With HISS, we obtain for an interface-adjacent O vacancy for o-Hf₀.₅Zr₀.₅O₂(100) on a-SiO₂ (3.0 Å deep in the a-SiO₂ layer measured from interface 1, bonded to 2 Si) (remark: one site in one model; a metastable level in HSE06; the same calculation in HSE06 missed its lab check) a (+2/+1) charge transition level above the VBM of orthorhombic Hf₀.₅Zr₀.₅O₂ of 3.49 eV and a (+1/0) charge transition level above the VBM of orthorhombic Hf₀.₅Zr₀.₅O₂ of 2.50 eV.